At the DFT (PBEsol) level, In2Al3Sb5 (space group I-4m2) shows a volume of 31.3 Å³ per atom.
According to DFT (r2SCAN), orthorhombic NiAg5 (space group Cmmm) (-0.75% (001) biaxial strain) has a volume of 16.0 Å³ per atom.
At the PET-OMat-S+D3(BJ) (machine-learned potential) level, orthorhombic BAlAs2 (space group Pmm2) (-1.5% (001) biaxial strain) (remark: without LO-TO splitting) shows a highest zone-center phonon frequency of 639 cm⁻¹.
At the DFT (r2SCAN) level, orthorhombic Ir2GeSb (space group Pmc2_1) shows a formation energy of -0.28 eV per atom.
According to hybrid DFT (HSE06), rhombohedral Ga2Al2BP5 (space group R3m) ((10-10) plane strained biaxially by +1.5%, remaining dimensions unchanged) has a computed smallest direct gap of 1.538 eV.
At the hybrid DFT (HSE06) level, tetragonal YRhCoP2 (space group I-4m2) (constrained to the CaRhCoP2 lattice) (remark: without LO-TO splitting) shows a highest zone-center phonon frequency of 412 cm⁻¹.
According to DFT (r2SCAN), tetragonal Sr2SSe (space group P4/mmm) (-2.25% (110) biaxial strain) has an energy relative to the unstrained cell of 12.89 meV/atom and a mean in-plane stress, positive in tension of -3.218 GPa.
According to CAM-B3LYP+SOC, Al3GaSb2Bi2 (space group Fmm2) (-2% uniaxial strain along [010]) has a computed band gap of 2.42 eV.
According to PET-MAD-S 1.6 (machine-learned potential), tetragonal MgCd2Hg2Te5 (space group I-4m2) has a volume of 35.0 Å³ per atom.
At the PBEsol+SOC level, tetragonal La2RuAgC (space group P4/mmm) shows a density of states within about 0.2 eV of the Fermi level of 0.541 states/eV per atom.
At the DFT (r2SCAN) level, CsInBiH (space group P3m1) shows a computed band gap of 0.23 eV.
According to PET-OMat-S (machine-learned potential), tetragonal GeO2 (germanium dioxide) (space group I4_1/amd) has a lowest optical phonon at the zone centre (negative if imaginary) of 183.0 cm⁻¹.
At the DFT (PBEsol) level, tetragonal V8Ir (space group I4/mmm) shows a bulk modulus of 224 GPa.
According to DFT-LDA, CuGa3As2Se2 (space group P-4m2) has an elastic constant C44 of 47.35 GPa, a Poisson's ratio (Hill average) of 0.294, a longitudinal speed of sound in a polycrystal of 4.729 km/s, a transverse speed of sound in a polycrystal of 2.553 km/s and an elastic Debye temperature of 304.1 K.
At the DFT (r2SCAN) level, wurtzite zinc oxide ((10-10) plane strained biaxially by -2.25%, remaining dimensions unchanged) shows a computed smallest direct gap of 1.292 eV. Measurements on unstrained ZnO (hexagonal, P63mc) find a band gap of 3.35 eV.
According to DFT (r2SCAN), cubic Ga4Bi3Sb (space group P-43m) has a density of states within about 0.4 eV of the Fermi level of 0.064 states/eV per atom, a highest zone-centre vibration of the computed cell of 197.4 cm⁻¹ and an energy of mixing from GaSb and GaBi in the F-43m structure of 5.169 meV/atom.
According to DFT (PBEsol), tetragonal Zn3BeN2O (space group P4/mmm) has a lowest optical phonon at the zone centre (negative if imaginary) of 94.78 cm⁻¹.
At the DFT (r2SCAN) level, BaPt2Cu2 (space group I4/mmm) shows a density of 10.97 g/cm³, a mean distance to the nearest neighbour of 2.706 Å, a lattice constant a of 4.326 Å, a lattice constant c of 10.59 Å and a mean distance from the Cu site to its 4 nearest neighbours of 2.552 Å.
According to HSE06+BSE, GaAsS4 (space group I-4) (at 1.5 GPa) has a binding energy of the lowest direct exciton of 0.515 eV and a refractive index at 589 nm with excitons of 2.688.
According to DFT-LDA, HfRuCoAl (space group F-43m) has a bulk modulus of 217 GPa.
At the WC level, γ-TaNO (-3% axial strain in the [001] direction) shows an energy relative to the unstrained cell of 10.38 meV/atom and a uniaxial stress, positive in tension of -7.917 GPa.
According to hybrid DFT (HSE06), monoclinic ScInW2N6 (space group Pm) ((100) plane strained biaxially by -3%, remaining dimensions unchanged) has a lowest optical phonon at the zone centre (negative if imaginary) of 55.14 cm⁻¹.
According to SevenNet-l3i5 (machine-learned potential), trigonal Mg2HgZn3Te6 (space group P3m1) has an elastic constant C44 of 13.09 GPa, a Poisson's ratio (Hill average) of 0.321, a longitudinal speed of sound in a polycrystal of 3.333 km/s, a transverse speed of sound in a polycrystal of 1.712 km/s and an elastic Debye temperature of 179.0 K.
At the rVV10 level, hexagonal HfMoSe2Te2 (space group P-6m2) shows a formation energy of -0.47 eV per atom.
According to hybrid DFT (HSE06), tetragonal Cs2AsCl5 (space group I4mm) has a computed band gap of 4.16 eV.
According to DFT (r2SCAN), tetragonal Cs2PdH4 (space group P4_2/mnm) (+3.6% axial strain in the [001] direction) has an energy relative to the unstrained cell of 1.237 meV/atom and a uniaxial stress, positive in tension of 0.456 GPa.
According to DFT (r2SCAN), trigonal Ba3Zr2PbO9 (space group P-3m1) has a formation energy of -3.04 eV per atom.
According to BEEF-vdW, CeCuOSe (space group P4/nmm) has a net magnetic moment of 0.25 μB per atom.
According to DFT (r2SCAN), Ag2CdPbS2Se2 (space group Fmm2) has a density of states within about 0.2 eV of the Fermi level of 0.090 states/eV per atom.
According to DFT (PBEsol), rhombohedral InAl5N4As2 (space group R3) has a mean electron effective mass of 0.21 electron masses.
At the DFT-LDA level, hexagonal HgWN2 (space group P6_3/mmc) (remark: doubtful: it includes the strain energy of another functional's geometry) shows a formation energy of -0.47 eV per atom.
At the DFT (r2SCAN) level, hexagonal Ta3ZrC4 (space group P-6m2) shows a density of states within about 0.2 eV of the Fermi level of 0.389 states/eV per atom.